DFT results

## O_i near the a-Al<sub>2</sub>O<sub>3</sub>/a-InGaZn<sub>4</sub>O<sub>7</sub> interface, distance to interface 1 = 0.1 Å, in a-Al<sub>2</sub>O<sub>3</sub>, CN(O) = 2 at q = +2, CN(Al) = 2 and CN(Zn) = 3 at q = -2
HISS results
remark: one site in one model; a metastable level in HSE06; the defect moves or rebonds away from this site; not converged with the cell's size; its depth differs with its charge; the same calculation in HSE06 missed its lab check
trap energy E<sub>T</sub> − E<sub>V</sub> for the +2/-1 transition, with respect to the a-InGaZn<sub>4</sub>O<sub>7</sub> valence band: 1.70 eV